Simulation summary

crystal & system & method & result \\
\hline
an isolated pair of neutral He and Sr atoms & lowest electronic state found, positive if the Sr end is positive & scalar-relativistic r²SCAN & dipole at 1.3 Å internuclear separation 0.80 D; dipole at 1.4 Å internuclear separation 0.09 D; dipole at 1.5 Å internuclear separation -0.54 D; dipole at 1.6 Å internuclear separation -1.08 D; dipole at 1.8 Å internuclear separation -1.85 D; dipole at 2 Å internuclear separation -2.26 D \\
gaseous PtH(MeCp)(CH3)2 & - & ωB97X-D3(BJ) & μ$_{tot}$ 1.85 D \\
gaseous TiCl3(NH2) & - & PBE0-D3(BJ) & molecular dipole 2.93 D; HOMO energy, E$_{HOMO}$ -8.51 eV; calculated energy difference between the LUMO and the HOMO 5.37 eV; zero-point vibrational correction 75.2 kJ/mol; S°_298 384 J/(mol K); harmonic IR peak position of the most intense band 493 cm⁻¹ \\
gaseous LiC10H28NOSi2, the monomer of Li2(hmds)2(C4H10O)2 (C4H10O has SMILES CCOCC) & from the crystal with space group P-4n2, 2 formula units per primitive cell & rev-vdW-DF2 & total dipole moment μ$_{tot}$ 7.29 D \\
gaseous CH3SiH2CH2SiH2Cl & - & ωB97X-D3(BJ) & μ$_{tot}$ 1.85 D \\
gaseous MoCl5(SMe2) & name: pentachloro(dimethyl sulfide)molybdenum & ωB97M-V without VV10//ωB97X-D3(BJ) & μ$_{tot}$ 5.33 D \\
gaseous Nb(NH2)3 & name: triamidoniobium & ωB97M-V without VV10//ωB97X-D3(BJ) & μ$_{tot}$ 0.46 D \\
gaseous Al(CH2CHCH2)Cl2 & - & ωB97X-D3(BJ) & μ$_{tot}$ 2.80 D \\